[r2SCAN+SOC] HfZr3SiC2 [Cmcm] (remark: doubtful: it includes the strain energy of another functional's geometry): formation energy per atom = -0.93 eV atom⁻¹